r²SCAN+rVV10 gives the etch step (*O)Si(CH3)3 + HF(g) + NH3(g) → *OH + NH3(g) + SiF(CH3)3(g) (HF breaking the last Si-O back bond, with NH3 as the proton's relay) on trimethylsilylated α-cristobalite SiO$_{2}$(101) with 2.4 OSiMe3 and 2.4 OH per nm² (periodic surface cell, 1.63 nm² in area) (remark: not checked against measurements) a reaction energy (from the separated reactants to the separated products) of -0.41 eV, a reaction energy (from the separated reactants to the adsorbed products, before desorption) of -1.48 eV and a desorption energy of both gaseous products of 1.07 eV.
optB88-vdW//rev-vdW-DF2 predicts that the reaction Cu(C2H4)* → Cu* + C2H4* on Al/Cu-terminated η2-CuAl(001) (axes b < c < a) (remark: the same calculation in rev-vdW-DF2 missed its lab check) has an activation barrier from the adsorbed reactant of 0.47 eV.
r²SCAN+rVV10 gives the reaction Sn-O + CH3OH → Sn-OCH3 + H-O of one molecule with one Sn-O bond in non-crystalline SnO$_{2}$ (one site chosen for a low-lying TS, d(Sn–O) = 1.92 Å, ∠Sn–O–Sn = 140°, 6 O on the attacked Sn, 2 Sn on the leaving O) (remark: a learned potential made the glass; the attacked bond doesn't fully break) a theoretical gap of the cell at Γ (at the transition state) of 1.01 eV and a theoretical gap of the cell at Γ (in the product) of 1.02 eV.
r2SCAN meta-GGA predicts that an In atom (bonded to 6 O; 3.64 Å from the defect) at interstitial H (charge +1; as a hydroxyl; nearest metals Zn at 2.4 Å, Zn at 2.5 Å, Zn at 2.6 Å, Zn at 2.7 Å and In at 2.7 Å) in a-In-Zn-O (cation ratio In:Zn = 1:2) (remark: not checked against measurements; a learned potential made the glass; without the cell's charged background, about 0.2 eV higher per unit of positive charge; with the core hole its sign may differ) has an initial-state In 1s binding-energy shift (relative to its element's mean in the defect-free film) of -0.10 eV and an initial-state In 1s binding-energy shift (relative to the same atom without the defect) of 0.01 eV.
DD-PBE0 on HSE06 geometries gives a pair made of a silicon dopant on a hafnium site and a silicon dopant on a hafnium site in orthorhombic HfO$_{2}$ (Pca2$_{1}$, #29) (charge +1, spin 1/2, about C1 symmetry, nucleus: Hf with 7 O at 2.04 to 2.32 Å, 2.32 Å from the atom with the most spin) (remark: a lower, rearranged state exists; the electron may be partly the host's own; the isotropic part lacks core polarization) an isotropic ¹⁷⁷Hf hyperfine coupling a of -10.2 MHz and an axial ¹⁷⁷Hf hyperfine coupling b (A∥ = a + 2b) of -0.49 MHz.
r2SCAN meta-GGA predicts that an O atom (bonded to 3 In; 3.29 Å from the defect) at an O vacancy (charge 0; the missing O was bonded to 4 In; nearest metals In at 1.8 Å, In at 1.9 Å, In at 2.3 Å, In at 2.8 Å and Zn at 3.8 Å) in non-crystalline In–Ga–Zn oxide with [In]:[Ga]:[Zn] = 3:1:1 (remark: not checked against measurements; a learned potential made the glass; the structure isn't a minimum in HSE06; includes a lasting rearrangement of the glass; with the core hole its sign may differ) has an initial-state O 1s binding-energy shift (relative to its element's mean in the defect-free film) of -0.10 eV and an initial-state O 1s binding-energy shift (relative to the same atom without the defect) of -0.10 eV.
optB88-vdW//rev-vdW-DF2 predicts that the dissociation of adsorbed MoOF$_{4}$ into adsorbed MoOF$_{3}$ and F on Mo(321) (remark: this method puts whole depositions too far uphill) has a reaction energy (each species adsorbed separately) of -1.51 eV.
r2SCAN meta-GGA predicts that an O atom (bonded to 2 In and 2 Zn; 3.47 Å from the defect) at an O vacancy (charge 0; the missing O was bonded to 2 In, 1 Ga and 1 Zn; nearest metals In at 1.7 Å, Zn at 1.9 Å, Ga at 2.1 Å, In at 2.7 Å and Zn at 3.7 Å) in non-crystalline In–Ga–Zn oxide with [In]:[Ga]:[Zn] = 2:1:3 (remark: not checked against measurements; a learned potential made the glass; with the core hole its sign may differ) has an initial-state O 1s binding-energy shift (relative to its element's mean in the defect-free film) of -0.22 eV and an initial-state O 1s binding-energy shift (relative to the same atom without the defect) of -0.03 eV.
r²SCAN+rVV10 predicts that a gain peak (mostly the symmetric C-H stretch of CH3 bonded to Si) in the infrared difference spectrum (after less before, reacting groups only, field normal to the surface, 20 cm-1 line width) of the step SiH3CH3(g) → SiH2CH3* + H* (at two bonded surface atoms (bare Ge and bare Ge)) on Si(110) slab with H atoms on the remaining surface sites (computational cell 1.3 nm² in area) (remark: not checked against measurements; the product may have lower forms) has an infrared intensity gained (per cell, as that of one line of the same height) of 1.8 km/mol.
r2SCAN meta-GGA gives an added Sb atom in a-Ta$_{40}$W$_{35}$Si$_{25}$ (relaxed from the largest voids, site-averaged) (remark: a learned potential made the glass) a Bader charge of Sb (at the easiest hop's saddle) of -0.67 e, a Bader volume of Sb (at the easiest hop's saddle) of 21.2 Å³, a magnetic moment of Sb (at the easiest hop's saddle) of 0 μB and a distance from Sb to its nearest atom (at the easiest hop's saddle) of 2.56 Å.
RPBE on rescaled r²SCAN geometries predicts that Ar migration by the interstitial mechanism in Ru (P63/mmc) (remark: not checked against measurements; the small cell strains the interstitial, raising its energy; the small cell strains the saddle, raising its energy) has a migration barrier for diffusion within the (001) plane (without zero-point energy) of 0.81 eV and a migration barrier for diffusion within the (001) plane (with zero-point energy from r2SCAN) of 0.79 eV.
optB88-vdW//rev-vdW-DF2 predicts that the reaction AlCl* → Al* + Cl* on Al/Cu-terminated θ-CuAl2(101) (remark: this method puts whole depositions too far uphill) has a reaction energy (each species adsorbed separately) of 0.01 eV.
RPBE//r²SCAN+rVV10 gives the etch step *TiF + *O + HF(g) + H2O(g) → *TiF-F + *O-H + H2O(g) (HF splitting its H-F bond over TiF and O, with H2O as the proton's relay) on fluorinated rutile TiO$_{2}$(110) surface with 5.2 terminal and 5.2 bridging F atoms per nm² (periodic surface cell, 1.15 nm² in area) (remark: not checked against measurements; sensitive to the slab's thickness; the surface is metastable, as it has a lower form) a co-adsorption energy of both molecules before reaction (negative if bound) of -0.20 eV and a reaction energy (from the separated reactants to the separated products) of 0.97 eV.
PBEsol + spin-orbit coupling + Landauer transport gives the C-doped Σ3 (111)[1$\bar{1}$0] coherent twin grain boundary of fcc Ir (interstitial solute, N/A = 3.12 nm⁻²) (remark: the same calculation in r2SCAN missed its lab check on pure metals' clean boundaries; the solute hardly binds there; the solute's site lies off the boundary plane; may not be converged) a specific resistance added to the clean boundary's of 0.106 fΩ m², a specific resistance of 0.243 fΩ m², a mean electron reflection probability of 30.6 % and a Landauer conductance per area of 1.258 ×10¹⁵ S/m².
r²SCAN on r²SCAN+rVV10 geometries gives a surface O atom (bonded to 2 Al, and to Al of the adsorbate; 2.2 Å below the adsorbate-free surface's top heavy atom) beside the adsorbed product of the step O-H* + AlMe3 → O-AlMe2* + CH4 on amorphous Al$_{2}$O$_{3}$ surface at a coverage of 7.2 OH per nm² (adsorbed at a surface density of 0.90 × 10¹⁴ per cm²) (remark: one small patch, and a learned potential made the glass; the surface is metastable, as it has a lower form; the product may have lower forms) a Bader charge of O (ground state) of -1.67 e and a Bader charge of O (with the core hole, counting its charge) of -0.95 e.
HSE06 on r²SCAN geometries predicts that an O atom (bonded to 3 Ga; 2.70 Å from the defect) at an O vacancy holding one H (charge -1; as H on metal; the missing O was bonded to 3 Ga; nearest metals Ga at 1.5 Å, Ga at 1.7 Å, Ga at 2.0 Å, Ga at 3.1 Å and Ga at 3.3 Å) in amorphous Ga$_{2}$O$_{3}$ (a-Ga$_{2}$O$_{3}$) (remark: such values missed their lab check; a learned potential made the glass; metals trap two of the electrons) has a quadrupole coupling C_Q of ¹⁷O of 6.27 MHz.
DD-PBE0 on HSE06 geometries predicts that a sulfur dopant on a silicon site in zincblende SiGe (an ordered alloy, charge +1, spin 1/2, about Td symmetry, nucleus: Ge with 4 Si at 2.40 to 2.41 Å, 3.83 Å from the atom with the most spin, mean of 12 alike) has a net spin on the atom (in its Voronoi cell) of 0.010 electrons.
r2SCAN meta-GGA gives interstitial chlorine diffusion in trigonal Al$_{3}$Ni$_{2}$ (P$\bar{3}$m1, #164) (highest saddle point for diffusion in the (001) plane, Cl coordinated by 1 Ni and 4 Al) (remark: rough, from a coarse k-mesh) a relaxation volume of 15.3 Å³.
r²SCAN with HSE06 band edges predicts that a gadolinium dopant on a germanium site in argutite (GeO$_{2}$) (growth conditions chosen to minimise the dopant's formation energy, chemical potentials of -8.31 eV (Gd) and -3.25 eV (Ge) referenced to the elements) (remark: the guest's 4f shell is frozen; not checked against measurements) has a formation energy with Fermi level at valence band top (charge -1) of 5.97 eV and a formation energy with Fermi level in mid gap of 4.09 eV.
r²SCAN on r²SCAN+rVV10 geometries gives a surface Si atom (bonded to 3 N, and to F of the adsorbate; 0.4 Å below the adsorbate-free surface's top heavy atom) beside reacted BF3 (split into BF2 (on N and Si) and F (on Si)) on bare β-Si3N4(0001) (coverage 0.67 per nm²) (remark: the surface is metastable, as it has a lower form; other products may be lower) a Bader charge of Si (ground state) of 3.05 e and a Bader charge of Si (with the core hole, counting its charge) of 2.99 e.
RPBE//rev-vdW-DF2 gives AlH(CH$_{3}$)$_{2}$* → Al(CH$_{3}$)$_{2}$* + H* on the Al-terminated RuAl(100) surface with 11.2 CO/nm² preadsorbed (slab area 1.07 × 10⁻¹⁴ cm² per cell) (remark: the surface itself rearranges; the layer rearranges into a higher form than its reference, and a lower one may exist; it binds differently on the clean surface) an energy of the transition state less that on the clean surface, both relative to the gas of 3.91 eV.
LAK on r²SCAN geometries gives a Ga atom (bonded to 5 O; 3.95 Å from the defect) at an O vacancy (charge +2; the missing O was bonded to 1 In, 1 Ga and 1 Zn; nearest metals Zn at 2.3 Å, In at 2.4 Å, Ga at 2.6 Å, In at 3.0 Å and In at 3.2 Å) in non-crystalline In–Ga–Zn oxide with [In]:[Ga]:[Zn] = 2:3:1 (remark: such values missed their lab check; a learned potential made the glass; includes a lasting rearrangement of the glass) a quadrupole coupling C_Q of ⁷¹Ga of -26.5 MHz.
rev-vdW-DF2 predicts that dissociation of adsorbed SiHCl$_{3}$ into SiCl$_{3}$* and H* on the Ru/Si-terminated (110) surface of CsCl-type RuSi at an O precoverage of 12.3 nm⁻² (slab area 0.97 × 10⁻¹⁴ cm² per cell) (remark: the layer has a lower arrangement that the search missed; the barrier may be too high, as the path starts above the reactants' lowest state; the surface itself rearranges; counts from the reactant's rearranged layer; the top may be too high, as its layer is in a higher form than the reactant's; the search may have missed a lower arrangement of the layer; may include a further rebuilding of the surface) has a Si-H distance in the transition state (breaking bond) of 1.99 Å, a magnitude of the transition state's imaginary frequency (rigid slab) of 188 cm-1, a net Bader charge on the adsorbate in the transition state of -0.15 e and a zero-point correction to the forward barrier of -0.10 eV.
HSE06 ΔSCF on r²SCAN+rVV10 geometries predicts that a surface Al atom (bonded to 3 N; 2.0 Å below the adsorbate-free surface's top heavy atom) beside intact adsorbed acetylacetone (enol) on AlN(0001) surface with three F atoms per four surface Al atoms (adsorbed at a surface density of 1.00 × 10¹⁴ per cm²) (remark: its lab check passed, but had no case like this; the slab has an unscreened polarization field; the slab's own field lowers the top's lines by roughly 0.55 eV against the substrate's; a bond of the surface opens) has a core-level Al 2p3/2 binding-energy shift (relative to the substrate's own line) of 0.75 eV.
DD-r²SCAN predicts that Tc on Zr's site in monoclinic ZrO2 (P21/c) (net spin 2 μB at charge -3 and 1 μB at charge -4, in a metastable form at charge -4) (remark: one charge is never the lowest (negative U); the spin is unsure) has a mass-weighted displacement ΔQ between the charge states (-3/-4) of 3.90 amu^½ Å and a largest displacement of an atom between the charge states (-3/-4) of 0.28 Å.
LAK + defect scattering theory predicts that a pair made of a missing zirconium atom and oxygen at an interstitial site in tetragonal Zr$_{2}$Si (I4/mcm, #140) (remark: not checked against measurements) has a residual resistivity in the dilute limit (averaged over directions) of 85.1 μΩ cm per at.%.
HSE06 on r²SCAN geometries gives an H atom (neighbours Zn at 1.67 Å (which has 4 O), In at 1.82 Å (5 O); nearest O at 2.44 and 2.55 Å) at interstitial H (charge -1; as H on metal; nearest metals Zn at 1.7 Å, In at 1.8 Å, Ga at 2.8 Å, Ga at 2.9 Å and Ga at 3.4 Å) in amorphous In-Ga-Zn oxide (In:Ga:Zn = 1:4:1) (remark: such values missed their lab check, which had only other elements; a learned potential made the glass; usually not the lowest form at this charge) a quadrupole coupling C_Q of ²H of 0.079 MHz and a field-gradient asymmetry η of 0.17.
r2SCAN meta-GGA predicts that an In atom (bonded to 6 O; 3.72 Å from the defect) at an O vacancy (charge 0; the missing O was bonded to 2 In and 2 Ga; nearest metals Ga at 1.6 Å, Ga at 1.7 Å, In at 2.6 Å, In at 2.8 Å and Ga at 3.4 Å) in amorphous In-Ga oxide (In:Ga = 2:1) (remark: not checked against measurements; a learned potential made the glass; includes a lasting rearrangement of the glass; with the core hole its sign may differ) has an initial-state In 1s binding-energy shift (relative to its element's mean in the defect-free film) of -0.06 eV and an initial-state In 1s binding-energy shift (relative to the same atom without the defect) of 0.17 eV.
PBEsol on HSE06 geometries gives a cobalt substitutional in Ge-I (at the measured lattice, charge -1, spin 1, about C3v symmetry, nucleus: Ge with 4 Ge at 2.45 to 2.46 Å, 6.14 Å from the atom with the most spin, mean of 3 alike) (remark: a mean over unlike nuclei or directions; sensitive to the k-mesh) a net spin on the atom (in its Voronoi cell) of 0.006 electrons.
RPBE//rev-vdW-DF2 predicts that CO on Rh(211) in the presence of 9.4 nm⁻² of preadsorbed CO (slab area 1.07 × 10⁻¹⁴ cm² per cell) (remark: the same calculation in rev-vdW-DF2 missed its lab check on clean surfaces) has an adsorption energy (negative if bound) of -0.76 eV and a change in adsorption energy from the clean surface (positive if weaker) of 1.00 eV.
HISS predicts that an added N atom at a regular Si-Si bond near the Si$_{4}$O$_{5}$N$_{2}$/Si(001) interface (1.0 Å from interface 1 on the Si side) (remark: one site in one model; the same calculation in HSE06 missed its lab check) has a transition level above valence band of Si (0/-1) of 0.44 eV.
r²SCAN with HSE06 band edges gives a lanthanum dopant on a zinc site in orthorhombic ZnMgO$_{2}$ (Pmc2$_{1}$, #26) (ordered compound, μ$_{i}$ set to the pure elements) (remark: not converged with the cell's size; not checked against measurements) a formation energy with Fermi level in mid gap of -3.81 eV and a most stable charge with Fermi level in mid gap of 1 e.